DFT results

Compound & Symmetry & System & Functional & Remark & Result \\
\hline
ZrNi2P2 & I4/mmm & - & r2SCAN & - & ΔHf -0.9 eV/atom \\
InAl3AsBi3 & Amm2 & - & PET-MAD-S 1.6 (machine-learned potential) & - & volume per atom 31 Å³/atom \\
ordered SrS0.75Se0.25 & P4/mmm & at 0.5 GPa & r2SCAN+D4 & - & calculated lowest direct bandgap 2.756 eV \\
Ir2PtNi & I-4m2 & +0.75% biaxial strain in the (001) plane & PBEsol & without LO-TO splitting & ω_max(Γ) 224 cm-1 \\
ZrTaSi2 & Pmc21 & - & r2SCAN & - & density of states N(E) averaged over approximately EF ± 0.4 eV 0.420 states/eV per atom \\
ZrPd3Au2 & Cmmm & -2% biaxial strain in the (001) plane & OFR2 & - & density of states N(E) averaged over approximately EF ± 0.2 eV 0.365 states/eV per atom; energy difference ΔE with respect to the unstrained lattice 9.262 meV atom⁻¹; avg. in-plane stress (+ = tension) -4.819 GPa \\
AgAuS2 & C2/m & +2% uniaxial strain along [100] & HSE06+D3(BJ) & - & energy difference ΔE with respect to the unstrained lattice 0.677 meV atom⁻¹; uniaxial stress (tension positive) 0.548 GPa \\
Mg2FeH6 & Fm-3m & at 5 GPa & LDA & - & CBM effective mass 0.85 m0 \\
Cs2LiIrCl6 & Fm-3m & - & HSE12s & - & lowest zone-center optical phonon frequency (negative if imaginary) -79.37 cm-1 \\
ordered AgIn0.5Ga0.5Te2 & I-4 & at 2 GPa & HSE06 & without LO-TO splitting & ω_max(Γ) 210 cm-1 \\
ordered Na0.5Cs0.5TaS2 & P-3m1 & - & r2SCAN & - & density of states N(E) averaged over approximately EF ± 0.2 eV 0.092 states/eV per atom \\
Cs2PtH4 & I4/mmm & - & v2-sregTM & - & hole conductivity effective mass (directional harmonic mean) 5.905 m0 \\
NiAu2Zn & P4/mmm & - & PBEsol & - & Debye temperature from elastic constants 257.1 K \\
Ta2NbN3 & P-62c & - & r2SCAN & - & volume per atom 11 Å³/atom \\
W3N2 & R-3m & - & MS-PBEl & - & calculated VBM–CBM gap 0.0 eV \\
PbGe8Si3 & P3m1 & +2.25% shear strain between [1-100] and [11-20] & MACE-MPA-0 (machine-learned potential) & - & energy difference ΔE with respect to the unstrained lattice 1.350 meV atom⁻¹; τ 0.800 GPa \\
open-framework Si (Si24) & Cmcm & +1.6% uniaxial strain along [010] & BEEF-vdW & - & lowest zone-center optical phonon frequency (negative if imaginary) 55.52 cm-1 \\
Ca2Fe3CoSi4 & C222 & - & PBEsol & - & ΔHf -0.6 eV/atom \\
AuPt2Zn & I-4m2 & - & PBEsol & doubtful: differences from other cells or methods may come from unequal k-meshes, smearings or other settings & lowest zone-center optical phonon frequency (negative if imaginary) 93.26 cm-1 \\
Cd4Zn2Se2TeS3 & P1 & - & HSE06 & - & mean S–neighbor distance (4 nearest neighbors) 2.512 angstrom \\
LiAlO2 & P3m1 & - & HSE06 & - & calculated lowest direct bandgap 7.584 eV \\
cubic magnesium dioxide & - & -1.5% biaxial strain in the (001) plane & PBEsol & - & lowest zone-center optical phonon frequency (negative if imaginary) 212.3 cm-1 \\
Zr3Si3N8 & R-3m & - & r2SCAN & - & hole conductivity effective mass (directional harmonic mean) 0.618 m0; maximum zone-centre vibrational frequency of the computational cell 895.9 cm-1; formation energy referenced to the Fd-3m phases of Si3N4 and Zr3N4 314.1 meV atom⁻¹ \\
ordered Ag2TiSe0.5S0.5Te2 & Cm & - & PBEsol & doubtful: the cell and its end members may not have kept one structure & formation energy referenced to the Cmc21 phases of Ag2TiSeTe2 and Ag2TiSTe2 41.63 meV atom⁻¹ \\